First-principles data

We ran ωB97X-D3(BJ) on gaseous CoCp(CO)(CNMe)⁺ (doublet, cation of: carbonyl(cyclopentadienyl)(methyl isocyanide)cobalt) and found that its stockholder (Hirshfeld) charge on Co is 0.18 e, its Hirshfeld charge on the Cp ligand is 0.32 e, its Hirshfeld fragment charge of CO is 0.16 e, its Hirshfeld charge on MeNC is 0.34 e, its Hirshfeld N_α − N_β for the Co atom is 0.97 and its Cp spin population (Hirshfeld) is 0.02.